DFT results

Calculations on CsCl-type HfCo (on the lattice of HfRu) with DFT-PBE yield a magnetic moment per atom of 0.47 μB/atom.

Calculations on HfCrFe₂ (space group P4/mmm) (-3.6% uniaxial strain along [001]) with PET-MAD-S 1.6 (machine-learned potential) yield a V/N of 12.8 Å3/atom.

With DFT-PBE, we obtain for WAl₄ (space group I4/m) a lattice constant a of 6.568 Å, a unit-cell edge length c of 3.586 Å, a density of 6.265 g/cm^3, an avg. NN distance r_NN of 2.667 Å, a shortest bond length from Al to its first coordination sphere of 2.648 Å and a distance from aluminum to the furthest atom in its first coordination sphere of 3.025 Å. In experiments on WAl4 (Cm), the density is 6.04 g/cm³ (X-ray).

With DFT-PBE, we obtain for AlV₃O₆ (space group R3) an electronic DOS in a window of about ±0.2 eV centered on the Fermi energy of 0.696 states/eV per atom, a DOS spin polarization near E_F of 99.72 % and a highest spin moment of any atom of 1.872 μB.

With PET-MAD-S 1.6 (machine-learned potential), we obtain for GeHf₅N₈ (space group R3̄m) a bulk elastic modulus of 221 GPa.

With PET-OMat-S (machine-learned potential), we obtain for HfTiVN₃ (space group I4mm) an elastic stiffness c44 of 92.99 GPa, a Poisson's ratio (Voigt–Reuss–Hill average) of 0.269, an isotropic aggregate V_P of 7.053 km/s, a transverse elastic wave velocity in the polycrystal of 3.966 km/s and a θ_D from elastic constants of 605.1 K.

Calculations on W2TiVS8 (space group Cmm2) with PET-OMAD-S (machine-learned potential) yield a min. optical phonon freq. at Γ (imag. as negative) of 64.14 cm^-1.

With PET-OMat-S+D3(BJ) (machine-learned potential), we obtain for SnSSe (space group P-3m1) (-2.4% biaxial strain in the (0001) plane, other dimensions held) a strain energy E_s of 14.00 meV/atom and an average in-plane stress (σ_xx + σ_yy)/2 (tensile > 0) of -4.167 GPa.